Calculated properties

| Crystal | Symmetry | Case | Theory | Remark | Result |
|---|---|---|---|---|---|
| alpha-aluminum fluoride | - | Fe_{Al} | r²SCAN with HSE06 band edges | such peaks were too low in GaN; this method missed its lab check on levels | emission peak energy for radiative hole capture in charge state -1 5.31 eV |
| gas-phase reaction ScCp2(OMe) → ScCp2 + OMe | - | - | PBE0-D3(BJ) | not checked against measurements | BDE at 298 K 414.9 kJ mol⁻¹; ΔS(298 K, 1 bar) for the reaction 178 J/(mol K) |
| a Si vacancy near the interface of pseudomorphic Si0.75Ge0.25 on Si(001) | - | 3.4 Å into the Si from interface 1, at a site bonded to 4 Si, Fermi level at the VBM of Si0.75Ge0.25, against Si | HSE06 | one site in one model; not checked against measurements | E^f (q = +2) 4.50 eV; E^f (q = +1) 4.34 eV; E^f (q = -1) 4.70 eV; E^f (q = -2) 5.31 eV |
| SiO2(101) (α-cristobalite, 4.9 single silanols/nm²) | - | band of the symmetric C-H stretch of CH2 bonded to C and Si (one mode per cell) at the reacting site after the step O-H* + Si(nPr)(OMe)3 → O-Si(nPr)(OMe)2* + MeOH, 1.6 nm² per periodic cell | r²SCAN+rVV10 | the product may have lower forms | mean bond distance of the stretching bonds 1.098 Å; Cartesian interatomic force constant along the bond 28.8 eV/Å² |
| 4H-SiC (000-1) surface with all dangling bonds capped by H | - | reaction SiCl2(g) + H* → SiHCl2* (insertion in a surface bond) at a surface C atom, in-plane supercell area 0.98 nm² | r²SCAN+rVV10 | not checked against measurements | adsorption energy prior to reaction, negative for binding -0.35 eV; energy change on going from the separated reactants to the product -2.08 eV |
| monoclinic hafnium oxide | - | V_{O}–Sn_{Hf} center, oxygen site having 3 hafnium neighbours, mean distance 2.08 Å, excess of spin-up over spin-down worth 1 μB at charge +1 and 0 μB at charge 0 | r²SCAN | one charge is never the lowest (negative U); such values missed their lab check | emission bandwidth at 0 K for electron capture by a center of charge +1 0.47 eV |
| reaction of adsorbed cyclo[CCCH2CHCHCHCH2CH] with adsorbed O to adsorbed cyclo[CCCH2CHCHCCH2CH] and OH on Rh(111) | - | - | rev-vdW-DF2 | - | C-H bond length in the transition state (breaking bond) 1.45 Å; transition-state H–O distance for the bond being formed 1.23 Å; ν_imag of the transition state (magnitude, slab frozen) 1596 cm⁻¹; q_Bader(ads) at the TS -1.00 e; ΔE_ZPE‡ for the forward reaction -0.18 eV |
| reaction Sc(cyclo[C(CH2)CHCHCHCH])* → Sc* + cyclo[C(CH2)CHCHCHCH]* on Al/Sc-terminated Al3Sc(111) precovered with 12.1 N per nm² | - | slab cell with a surface area of 1.16 nm² | rev-vdW-DF2 | this method missed its lab check on clean surfaces' barriers; the surface itself rearranges; the layer rearranges into a higher form than its reference, and a lower one may exist; the layer rearranges into a lower form than its reference; the layer has a lower arrangement that the search missed; counts from the reactant's rearranged layer; the top may be too high, as its layer is in a higher form than the reactant's; may include a further rebuilding of the surface | Ea,rev (from separately adsorbed products) 2.78 eV |
| RhAl (rhodium aluminide) | No. 221 | self-supporting film (orientation (110), thickness 1.05 nm), 5 atomic planes, ordered array of 8 N adatoms per nm² on the upper surface | r²SCAN | magnetic here, unlike the bulk, perhaps spuriously; the adsorbed layer is unstable against desorbing as molecules | relaxed d_1,2 (top layer = 1) 2.222 Å; relaxed d_2,3 (top layer = 1) 2.079 Å; relaxed d_3,4 (top layer = 1) 2.104 Å |
| F-terminated α-Al2O3(0001) (10.2 F/nm²) | - | reaction Al* + 3 F* + pyridine(g) → Al vacancy + AlF3(py)(g) (py = pyridine) at a top Al atom (originally bonded to 3 F and 3 O), for a reconstructed variant of the surface, lateral cell area 1.37 nm² | ωB97M-V//r²SCAN+rVV10 | not checked against measurements; the starting site has a lower form; the surface has many rebuilt forms, and lower ones may exist | overall reaction energy per removed atom 2.65 eV |
| InGaZnO4 (amorphous, low density, 4.75 g/cm³) | - | O atom (bonded to 2 In and 2 Zn at 1.90 to 2.20 Å), defect-free quenched configuration #3 | r²SCAN with semicore states | such values missed their lab check; a learned potential made the glass | ¹⁷O C_Q 1.41 MHz |
| silicon-I | - | Zn_{i}, lowest-energy configuration for each charge state | HSE06 | - | CTL (+1/0) referenced to the valence band edge, cell volume changed hydrostatically by -1.5% 0.701 eV; CTL (+1/0) referenced to the valence band edge, cell volume changed hydrostatically by +1.5% 0.714 eV; CTL (+1/0) referenced to the valence band edge, -2% in-plane biaxial strain on (001) 0.577 eV; CTL (+1/0) referenced to the valence band edge, +2% in-plane biaxial strain on (001) 0.522 eV; (+1/0) charge transition level above the VBM at -1% strain under uniaxial stress along [110] 0.628 eV; (+1/0) charge transition level above the VBM at +1% strain under uniaxial stress along [110] 0.666 eV |
| ZrO2 | P42/nmc | interstitial Zn, with the pure elements as reservoirs | HSE06 | a lower state may be missing; not checked against measurements | defect formation energy E^f for a mid-gap Fermi level 1.79 eV; stable charge state q at midgap EF 2 e; defect formation energy of the +2 charge state for EF at the valence band edge -3.95 eV; defect formation energy of the 0 charge state for EF at the valence band edge 6.13 eV |
| amorphous In-Ga-Zn oxide (In:Ga:Zn = 5:1:3) | - | O atom (neighbours Ga at 1.83 Å (which has 3 O), In at 2.13 Å (5 O), In at 2.31 Å (5 O); 2.75 Å from the defect) at an O vacancy (charge +1; the missing O was bonded to 1 Ga and 2 Zn; nearest metals Ga at 1.8 Å, Zn at 2.0 Å, Zn at 2.2 Å, In at 2.9 Å and Ga at 3.4 Å) | r²SCAN | not checked against measurements; a learned potential made the glass; this form is never the stable one in HSE06 | isotropic hyperfine interaction constant of the ¹⁷O nucleus -29.4 MHz; principal value of A(¹⁷O) with the smallest magnitude -18.4 MHz; intermediate-magnitude ¹⁷O A-tensor principal component -18.8 MHz; ¹⁷O hyperfine coupling Azz (largest-magnitude principal value) -50.9 MHz |
| an isolated pair of neutral Be and Sc atoms | - | lowest electronic state found, the interaction energy over the bare nuclei's repulsion | scalar-relativistic r²SCAN | not checked against measurements | ratio of the interatomic potential to the unscreened nuclear Coulomb repulsion at 1.3 Å 0.00743; ratio of the interatomic potential to the unscreened nuclear Coulomb repulsion at 1.4 Å 0.00576; ratio of the interatomic potential to the unscreened nuclear Coulomb repulsion at 1.5 Å 0.00446; ratio of the interatomic potential to the unscreened nuclear Coulomb repulsion at 1.6 Å 0.00337; ratio of the interatomic potential to the unscreened nuclear Coulomb repulsion at 1.8 Å 0.00149; ratio of the interatomic potential to the unscreened nuclear Coulomb repulsion at 2 Å -0.000261 |
| Ru(0001) (clean surface) | - | Ta atom (bonded to 5 N, and to 2 Ru of the surface) of intact adsorbed Ta(NMe2)5, θ = 0.99 nm⁻² | r²SCAN ΔSCF on r²SCAN+rVV10 geometries | not checked against measurements; at best metastable, as a reacted form is lower; less sure for a transition metal in a compound | core-level Ta 4f7/2 binding-energy shift (relative to Ta bonded to 5 N in gaseous Ta(NMe2)5, after adding the adsorbate-free surface's work function) -0.04 eV; initial-state part of the Ta 4f7/2 shift (relative to Ta bonded to 5 N in gaseous Ta(NMe2)5, after adding the adsorbate-free surface's work function) 2.41 eV; final-state (screening) part of the Ta 4f7/2 shift (relative to Ta bonded to 5 N in gaseous Ta(NMe2)5, after adding the adsorbate-free surface's work function) -2.45 eV |
| CF3COOH adsorbed on W(110)-(2×1)-O with 0.5 ML O in threefold hollows | - | undissociated, 0.88 molecules/nm² | r²SCAN+rVV10 | - | total Bader charge summed over the adsorbate atoms, net of nuclear charge -1.02 e; ΔΦ 0.20 eV |
| In2O3 in the amorphous state | - | O atom (bonded to 3 In; 3.79 Å from the defect) at an O vacancy holding one H (charge -1; as H on metal; the missing O was bonded to 3 In; nearest metals In at 2.1 Å, In at 2.4 Å, In at 2.5 Å, In at 3.2 Å and In at 3.6 Å) | LAK on r²SCAN geometries | such values missed their lab check; a learned potential made the glass; it may ionize in a larger cell; metals trap two of the electrons, and in HSE06 such forms are almost never as stable as charge +1; includes a lasting rearrangement of the glass | ¹⁷O C_Q 5.05 MHz |
| beta-silicon nitride | No. 176 | B_{N}, N 2c site on the threefold axis, neutral charge state, B relaxed off-site, defect concentration 1 × 10²⁰ cm⁻³ | PBEsol (partly with r²SCAN force constants) + T-matrix and Boltzmann transport | the same calculation in r2SCAN missed its lab check; this method makes the pure crystal's conductivity far too high | mean phonon-defect scattering rate τ⁻¹ at 2 THz from the mass perturbation VM alone 0.0020 ns⁻¹; mean phonon-defect scattering rate τ⁻¹ at 3 THz from the mass perturbation VM alone 0.012 ns⁻¹; mean phonon-defect scattering rate τ⁻¹ at 4 THz from the mass perturbation VM alone 0.025 ns⁻¹; mean phonon-defect scattering rate τ⁻¹ at 6 THz from the mass perturbation VM alone 0.18 ns⁻¹; mean phonon-defect scattering rate τ⁻¹ at 8 THz from the mass perturbation VM alone 0.94 ns⁻¹; mean phonon-defect scattering rate τ⁻¹ at 12 THz from the mass perturbation VM alone 8.3 ns⁻¹ |
| solid Ni(C4H10O2PS2)2 (C4H10O2PS2 has SMILES CCOP(=S)([S-])OCC) | - | molecular solid crystallizing in P21/c, primitive cell containing 2 formula units | r²SCAN+rVV10//rev-vdW-DF2 | the same calculation in rev-vdW-DF2 missed its lab check on differences between like compounds | static sublimation energy without vibrational contributions 162.3 kJ mol⁻¹; sublimation enthalpy ΔH_sub at 298 K 159.0 kJ mol⁻¹ |
| the second transition state in the aqueous cleavage of the Hf-O bond of Hf(OH)3-OSi(OH)3 (a cluster model of a silicate of Hf) by F⁻ | - | 3 further explicit waters, etchant at 1 mol/L, a path on which the metal first binds the new group; at this point: 2 H transfers | ωB97M-V/SMD//B3LYP-D4 | - | Wiberg bond index (WBI) for the Hf-O bond to the departing group 0.38; q_IAO(central Hf) 1.74 e; leaving O atom charge (IAO) -0.95 e |
| reaction between adsorbed NH3 and one chlorine adatom yielding surface-bound NH2 and HCl on the Si-terminated (011) face of PtSi (axes chosen so that b < a < c) | - | - | r²SCAN+rVV10//rev-vdW-DF2 | not checked against measurements | reaction energy with each species adsorbed separately 1.54 eV |
| gaseous RhBr3⁻ | - | quartet, anion of: rhodium tribromide | r²SCAN-D4//ωB97X-D3(BJ) | a ground state's spin is unsure | relative electronic energy of the doublet state (quartet = 0) 0.13 eV |
| an O vacancy with added S near the interface of amorphous Al2O3 on amorphous InGaZn4O7 | - | 0.2 Å into the amorphous Al2O3 from interface 1 | TASK | one site in one model; shallow levels aren't counted; includes a wider rearrangement of the stack | stable charge state at the a-InGaZn4O7 VBM 4 e; equilibrium charge state at EF = EC in a-InGaZn4O7 0.00 e |
| wurtzite gallium nitride | - | V_{Ga}–O_{N} center, charge 0, spin 1, about Cs symmetry, nucleus: N with 3 Ga at 1.92 to 1.93 Å, with the most spin, mean of 2 alike | DD-PBE0 on HSE06 geometries | the ground state is unsure | ¹⁴N Fermi contact hyperfine constant 16.5 MHz; ¹⁴N anisotropic hyperfine constant b (A∥ = a + 2b) 18.4 MHz; e²Qq/h (¹⁴N) 3.90 MHz; site spin magnetisation (Voronoi-cell integration) 0.803 electrons |
| Mo((CH3)3CN)2(CH3)Cl adsorbed on Mo(110) | - | - | r²SCAN+rVV10//rev-vdW-DF2 | the same calculation in rev-vdW-DF2 missed its lab check; a ligand is bound by another atom than usual | ΔE_form, energy zero set by solid Mo and CH4, NH3, HCl and H2 gases 2.14 eV |
| isolated slab with 8 metal-atom layers built from bulk ferroelectric Pca21 Hf0.5Zr0.5O2 in the (011) orientation | - | polar axis c, Hf and Zr in alternate planes, at -3% biaxial strain, bare, faces named by its polarization as cut | r²SCAN+rVV10 | not checked against measurements; the film left that phase as it relaxed, and what it became depends on the search | mean nearest-neighbor cation–anion distance in cation layer 1 from the polarization's positive face 2.097 Å; mean nearest-neighbor cation–anion distance in cation layer 2 from the polarization's positive face 2.125 Å; mean nearest-neighbor cation–anion distance in cation layer 3 from the polarization's positive face 2.113 Å; mean nearest-neighbor cation–anion distance in cation layer 4 from the polarization's positive face 2.119 Å; mean nearest-neighbor cation–anion distance in cation layer 5 from the polarization's positive face 2.119 Å; mean nearest-neighbor cation–anion distance in cation layer 6 from the polarization's positive face 2.113 Å |
| gas-phase dissociation AlMe2(OH) → AlMe(OH) + CH3 | - | - | B2GP-PLYP-D3(BJ)//ωB97X-D3(BJ) | not checked against measurements | bond dissociation energy at 0 K 3.45 eV |
| isolated neutral Sc–Lu atom pair | - | lowest potential curve found, separated-atom asymptote set to zero | scalar-relativistic r²SCAN | not checked against measurements | energy relative to the separated atoms at R = 1.3 Å 34.94 eV; energy relative to the separated atoms at R = 1.4 Å 22.61 eV; energy relative to the separated atoms at R = 1.5 Å 14.55 eV; energy relative to the separated atoms at R = 1.6 Å 9.314 eV; energy relative to the separated atoms at R = 1.8 Å 3.424 eV; energy relative to the separated atoms at R = 2 Å 0.911 eV |
| gaseous VOF3⁺ | - | doublet, cation of: trifluorooxovanadium | ωB97X-D3(BJ) | - | Hirshfeld charge on V 1.00 e; Hirshfeld charge on O 0.07 e; lowest F Hirshfeld atomic charge -0.03 e; most positive F net atomic charge by Hirshfeld partitioning -0.01 e; Hirshfeld spin on V -0.03; Hirshfeld spin on O 0.96 |
| gas-phase dissociative ionization e⁻ + BMe(OMe)2 → B(OMe)2⁺ + CH3 + 2 e⁻ | - | - | ωB97M-V//ωB97X-D3(BJ) | not checked against measurements | thermochemical threshold at 0 K 10.47 eV |
| non-crystalline TiO2 with 4.1 surface OH groups per square nanometer | - | tricarbonyl(trimethylenemethane)ruthenium adsorbed on a full inhibitor layer of pyridine (bound by pyridine + H* → C5H6N*; 1.4 per nm²), in-plane cell area 1.46 nm² | transition-state theory on HSE06-D3(BJ)//r²SCAN+rVV10 | not checked against measurements; one patch of a glass that a learned potential made; the reference layer relaxed to a lower form; with estimated vibrations | Arrhenius activation energy for molecular desorption (250 °C) 0.73 eV; log10 of the rate coefficient for molecular desorption in s⁻¹ at 150 °C 8.9; log10 of the rate coefficient for molecular desorption in s⁻¹ at 250 °C 10.5; log10 of the rate coefficient for molecular desorption in s⁻¹ at 350 °C 11.7 |